First-principles data

* Cu<sub>2</sub>CdSnTe<sub>2</sub>Se<sub>2</sub> in C2, no. 5, pair: Se Te: a learned potential lowest two-atom swap energy from a machine-learned potential (MLIP-relaxed cells, no DFT relaxation) 0.05 eV, energy above the parent crystal of the most favorable other chemical ordering, from a machine-learning interatomic potential in cells optimized by it and not by DFT (smallest cells, or any if clearly below the parent) 8 meV/atom
* MgGa<sub>2</sub>SiN<sub>4</sub> (110) surface in I-42m, no. 121: r²SCAN γ<sub>surf</sub> 2.1 J m-2
* Sr<sub>2</sub>Sc<sub>2</sub>Ge<sub>2</sub>O in I4/mmm, no. 139: r²SCAN (remark: without scattering by electrons; metallic, and in good metals electrons carry most of the heat; the lattice part leaves out scattering by electrons, so may be too high) a-axis lattice thermal conductivity at 300 K (r2SCAN, phonon BTE) 8.43 W/m·K, component of the lattice thermal conductivity tensor along b at 300 K (DFT-r2SCAN, BTE) 8.43 W/m·K, c-axis lattice thermal conductivity at 300 K from the Boltzmann transport equation with r2SCAN 2.61 W/m·K, average LTC at 300 K excluding isotope scattering, from r2SCAN Boltzmann transport calculations 6.62 W/m·K, lattice thermal conductivity along the most conductive direction at 300 K (BTE, r2SCAN) 8.43 W/m·K
* BaAlGe in P-6m2, no. 187: r²SCAN volume per atom 28 Å³ per atom
* Ga<sub>2</sub>Si<sub>2</sub>O<sub>7</sub> in P2<sub>1</sub>/c, no. 14: r²SCAN heat of formation -2.6 eV per atom
* YSc<sub>2</sub>N<sub>3</sub> in P-3m1, no. 164: r²SCAN density 4.91 g/cm^3, formation energy ΔE<sub>cp</sub> relative to the most competing phases 54 meV/atom, atomisation energy per atom 6.48 eV per atom
* LaThN<sub>2</sub> in R-3m, no. 166: Eliashberg theory (on r²SCAN's linear response, with PBEsol's spin-orbit correction) r2SCAN electronic specific heat coefficient γ, including any spin-orbit correction 4.67 mJ/(mol K²), anisotropic Eliashberg Tc with the r2SCAN functional (incl. SOC correction, if any) 1.5 K, λ 0.475, superconducting critical temperature T<sub>c</sub> (isotropic Migdal–Eliashberg, r2SCAN, with any spin–orbit coupling correction) 1.4 K, clean-limit London penetration depth (r2SCAN, with any spin-orbit correction) 50 nm, clean-limit coherence length (r2SCAN, with any SOC correction) 465 nm
* BaCdSbH in P4/nmm, no. 129: r²SCAN+rVV10 G-modulus 22 GPa, Young's modulus 55 GPa
* Fe<sub>4</sub>Al<sub>3</sub>Si (110) surface in I4/mmm, no. 139: r²SCAN γ<sub>surf</sub> 1.7 J m-2
* Mg3Se2S in P-3m1: HSEsol calculated E<sub>g</sub>^dir 3.71 eV, density 3.82 g/cm^3, formation energy ΔE<sub>cp</sub> relative to the most competing phases 11 meV/atom
* BiNiIO<sub>6</sub> in P-31c, no. 163: r²SCAN+U heat of formation -0.9 eV per atom
* K<sub>3</sub>Ta<sub>3</sub>O<sub>6</sub>(BO<sub>3</sub>)<sub>2</sub> in P-62m, no. 189: TASK calculated E<sub>g</sub>^dir − E<sub>g</sub> (TASK) 0.07 eV
* V<sub>8</sub>Sn in I4/mmm, no. 139: r²SCAN+rVV10 density 6.88 g/cm^3, formation energy ΔE<sub>cp</sub> relative to the most competing phases 29 meV/atom, atomisation energy per atom 4.78 eV per atom, DOS at E<sub>F</sub> 1.10 per eV per atom
* AcAs in Fm-3m, no. 225: HSE06 calculated band gap 0.4 eV
* MgNiGe2O6 in C2/c: harmonic phonons in HSE06 (as a correction to r²SCAN's, with PBEsol+U's Born charges) 1D u<sub>rms</sub> (O, 298 K, HSE06) 0.076 angstrom, average vibrational frequency of oxygen atoms with the HSE06 hybrid functional 493 cm-1
* Ni<sub>4</sub>Ta<sub>2</sub>O<sub>9</sub> in P-3c1, no. 165: r²SCAN largest site-resolved magnetic moment 1.63 μB, magnetization 0.00 T, min(E<sub>non</sub>-FM) − E<sub>FM</sub> -13 meV per magnetic atom